Computed values

Q: What does PBEsol on HSE06 geometries give for Al on Si's site next to interstitial Cr in diamond cubic Si (Fd-3m) (charge 0, spin 5/2, about C3v symmetry, nucleus: Si with 4 Si at 2.32 to 2.36 Å, 4.83 Å from the atom with the most spin, mean of 3 alike)?
A: The net spin on the atom (in its Voronoi cell) is 0.026 electrons.